{"compound": "CsK2Rb2F5", "space_group": "C2/m", "system": "-3% uniaxial strain along [001], other dimensions held", "method": "revPBE0", "calculated direct band gap [eV]": 8.928}
{"compound": "cubic ScTiMn₄", "space_group": "F4̄3m", "system": "ε_biax = -3% in the (111) plane, all other strains zero", "method": "DFT (PBEsol)", "DOS near E_F (about ±0.2 eV) [states/eV per atom]": 1.253, "DOS spin polarization near E_F [%]": 20.74, "largest single-site spin moment (m_max) [μB]": 0.546, "strain energy E_s [meV per atom]": 34.94, "average in-plane stress (tensile positive) [GPa]": -15.69}
{"compound": "rhombohedral InSbNAs", "space_group": "R3m", "method": "HSE06 hybrid DFT", "calculated energy gap [eV]": 0.00}
{"compound": "Zn2NiSi", "space_group": "P63/mmc", "method": "HISS", "calculated energy gap [eV]": 0.00}
{"compound": "tetragonal LaAu₄ZnIn", "space_group": "I4̄m2", "method": "r2SCAN meta-GGA", "mean atomic volume [A^3/atom]": 20.1}
{"compound": "trigonal MgYPt₂Al₂", "space_group": "P3̄m1", "method": "r²SCAN+rVV10", "DOS near E_F (about ±0.2 eV) [states/eV per atom]": 0.445}
{"compound": "YNbSn", "space_group": "P4/nmm", "method": "DFT (PBEsol)", "remark": "without LO-TO splitting", "highest Γ-point phonon frequency [cm⁻¹]": 208}
{"compound": "monoclinic ScGaN₂", "space_group": "Cm", "method": "PET-OMAD-S (machine-learned potential)", "mean atomic volume [A^3/atom]": 12.3}
{"compound": "rhombohedral BaBi₂S₄", "space_group": "R3̄m", "method": "rVV10", "mean atomic volume [A^3/atom]": 28.5}
{"compound": "Ti3S2Se3Te", "space_group": "P3m1", "system": "+5.4% shear strain between [11-20] and [1-100]", "method": "MS-PBEl", "calculated energy gap [eV]": 0.00}
{"compound": "TiO2", "space_group": "R3m", "system": "on the lattice of MoO2", "method": "HSE06+D3(BJ)", "calculated energy gap [eV]": 2.27, "measured": "unstrained TiO2 (phase not stated): band gap 3.0 eV (bulk)"}
{"compound": "Ba2V2Se2OF2", "space_group": "I4/mmm", "system": "+1.5% uniaxial strain along [100], other dimensions held", "method": "r2SCAN meta-GGA", "remark": "not the ground state", "mean distance to the closest neighbouring atom [Å]": 2.502, "minimum first-shell coordination distance d_min of F [Å]": 2.641, "longest F–neighbour distance in the first coordination sphere [Å]": 3.053}
{"compound": "Ca2Au3", "space_group": "P-3m1", "system": "on the lattice of Ca2Cu3", "method": "r2SCAN meta-GGA", "out-of-plane (c-axis) ρλ product [10⁻¹⁶ Ω m²]": 25.08}
{"compound": "orthorhombic WTiMo₂Te₈", "space_group": "Pmm2", "method": "LAK", "remark": "doubtful: it includes the strain energy of another functional's geometry", "ΔE_f [eV per atom]": -0.21}
{"compound": "trigonal BaMnWO₆", "space_group": "P312", "system": "uniaxial strain ε = +2% along [112̄0]", "method": "rMGGAC", "net magnetization [Bohr magnetons per atom]": 0.33}
{"compound": "rhombohedral YInTe₂", "space_group": "R3̄m", "method": "DFT (PBEsol)", "mean atomic volume [A^3/atom]": 31.9}